crystal	symmetry	case	functional	result
CuLiNaPS4	No. 82	biaxial ε∥ = -1.6%, (001) plane	r2SCAN+D3(BJ)	E(ε) − E(0) 1.281 meV per atom; mean biaxial stress (tension positive) -0.677 GPa
B2 AlIr	-	uniaxially strained by -2.25% along [001], zero transverse strain	PET-OMat-S (machine-learned potential)	E(ε) − E(0) 7.846 meV per atom; σ_uniaxial (tensile > 0) -8.639 GPa